Calculations on the reaction [C6H6N]* + TiI4 → I* + [C6H6N]TiI3* at a full inhibitor layer of aniline (bound by aniline → C6H6N* + ½ H2; 4.5 per nm²), less one molecule per cell, on bare TiN(100) surface (1.78 nm² supercell) with optB88-vdW//r2SCAN+rVV10 (remark: not checked against measurements; a product has no bond to the surface, and might desorb; other bonds change too) yield a reaction energy to the adsorbed products, relative to the separated reactants of -0.86 eV.

With ωB97M-V//r2SCAN+rVV10, we obtain for the reaction O-H* + HfCp(NMe2)3 → O-Hf(C5H5)(NMe2)2* + HNMe2 (HfCp(NMe2)3 = (cyclopentadienyl)tris(dimethylamido)hafnium) at a full inhibitor layer of 1-octanethiol (bound by OctSH + OH* → C8H17S* + H2O; 4.2 per nm²), less one molecule per cell, on a-HfO2 slab with 6.7 surface OH per nm² (1.19 nm² supercell) (remark: not checked against measurements; a spectator ligand has slipped on or left its metal; a surface atom is drawn up, over an unknown barrier; one patch of a glass that a learned potential made) a reaction energy to the adsorbed products, relative to the separated reactants of 0.52 eV.

Calculations on the reaction Si-H* + Hf(NEtMe)4 → Si-NEtMe* + HfH(NEtMe)3 (Hf(NEtMe)4 = tetrakis(ethylmethylamido)hafnium) on α-cristobalite SiO2(101) (Si-H coverage 4.9 nm⁻²) (1.63 nm² supercell) with ωB97M-V//r2SCAN+rVV10 (remark: not checked against measurements) yield a reaction energy to the adsorbed products, relative to the separated reactants of -0.42 eV, an E(separated products) − E(separated reactants) of 0.04 eV and a reaction energy for desorption of the gaseous product of 0.46 eV.

With r2SCAN+rVV10, we obtain for the reaction MoO2Cl2 → MoO2Cl* + Cl* at a full inhibitor layer of (dimethylamino)trimethylsilane (bound by SiMe3(NMe2) → SiC5H14N* + ½ H2; 1.9 per nm²), less one molecule per cell, on clean Cu(110) surface (1.08 nm² supercell) (remark: not checked against measurements) a reaction energy to the adsorbed products, relative to the separated reactants of -3.25 eV.

Calculations on the reaction WF6 → WF5* + F* at a full inhibitor layer of acetic acid (bound by AcOH → C2H3O2* + ½ H2; 7.4 per nm²) on bare W(110) (1.48 nm² cell) with rev-vdW-DF2//r2SCAN+rVV10 (remark: not checked against measurements; the inhibitors move aside, over an unknown barrier) yield a reaction energy to the adsorbed products, relative to the separated reactants of 0.34 eV.